Simulation summary

Task: estimate the HSE06 result for In2Al2PSb3 (Pmm2).
Answer: theoretical minimum vertical band gap 1.022 eV

Task: estimate the r2SCAN+SOC result for HfW2Si2C5 (R3m) (remark: doubtful: the average over energy may be far from the value at the Fermi level itself, and can even change the other way).
Answer: near-Fermi-level density of states (DOS, window half-width ≈ 0.2 eV) 0.335 states/eV per atom

Q: What does SCAN0 give for MgAl2O4 spinel (Fd-3m) (-2.4% biaxial strain in the (111) plane)?
A: The theoretical band gap is 8.66 eV.

Task: estimate the GGA-PBEsol result for YMnPb (P63/mmc).
Answer: polycrystalline transverse sound velocity 2.123 km/s and Debye temperature ΘD from the average sound velocity 251.1 K